At the DFT (LDA) level, a Pt-on-Zr substitution in t-ZrO$_2$ (on 1 of 16 sublattice sites) (remark: doubtful: it includes the strain energy of another functional's geometry) shows a substitution energy E$_{sub}$ of 10.67 eV.

At the DFT-PBEsol level, the (100) face of Nb$_2$WMo$_4$ (space group Fmm2, #42) (6.3 Å thick) shows an electronic density of states near the Fermi level (within about 0.2 eV) of 1.175 states/eV per atom.

At the WC level, the neutral Ba vacancy in BaAgI$_3$ (space group C2/m, #12) (30-site supercell) shows a calculated largest eigenvalue gap in the neighborhood of the Fermi level of 2.764 eV and a calculated highest occupied to lowest unoccupied eigenvalue gap of 0.000 eV.

According to PBEsol+DMFT, a S-on-Se substitution in Lu$_2$MnSe$_4$ (space group Fd-3m, #227) (6.25% S doping) has a largest persistent d-electron local moment in the paramagnet of 4.794 μ_B and a max. instantaneous d moment of 4.816 μ_B.

According to hybrid DFT (HSE06), LaBiO$_4$ (space group I4$_1$/a, #88) has a V/N of 14.9 A^3/atom.

According to rSCAN, SrPtCuGa$_2$ (space group P4/nmm, #129) has an electronic density of states near the Fermi level (within about 0.4 eV) of 0.431 states/eV per atom.

At the DFT (r2SCAN) level, the (110) face of TiPdNiAl (space group F-43m, #216) (10.6 Å thick) shows a work function Φ of 4.33 eV.

According to DFT (r2SCAN), an Au-on-Cd substitution (site 3 of 4) in Cd$_4$Zn$_2$S$_3$Te$_3$ (space group P1, #1) (on 1 of 8 sublattice sites) has a substitution energy E$_{sub}$ of 2.14 eV.

According to hybrid DFT (HSE06), the (111) surface of Rb2PdF6 (space group Fm-3m) (4.9 Å film) has a calculated E$_g$ of 4.86 eV.

At the DFT (r2SCAN) level, a neutral Rh antisite on the Ti site in TiRhP (space group P31m, #157) (27-site supercell) shows an electronic density of states near the Fermi level (within about 0.4 eV) of 0.606 states/eV per atom.

At the DFT (LDA) level, the (100) surface of HCdOF (space group Pmn21) (12.1 Å film) shows an IP of 6.61 eV.

At the DFT (r2SCAN) level, an ultrathin sheet of ZrV$_2$Te$_6$ (space group C2/m, #12) (1L) (remark: doubtful: it includes the strain energy of another functional's geometry) shows an E$_f$ of -0.61 eV atom⁻¹.

According to SCAN, HfSe$_2$ (space group R-3m, #166) (remark: doubtful: it includes the strain energy of another functional's geometry) has an E$_f$ of -1.47 eV atom⁻¹.

At the SevenNet-l3i5 (machine-learned potential) level, the (11-20) face of CaAgF$_3$ (space group R3c, #161) (8.9 Å thick) shows a surface energy σ of 0.43 J/m2.

At the HISS+SOC level, a (100) surface slab of ScAuAg (~9 Å thick, outermost Ag replaced by Zn) shows an electronic density of states near the Fermi level (within about 0.2 eV) of 0.302 states/eV per atom.

According to hybrid DFT (HSE06), a (110) film of V5Cr3 (about 8 Å thick) has an electronic density of states near the Fermi level (within about 0.2 eV) of 0.672 states/eV per atom.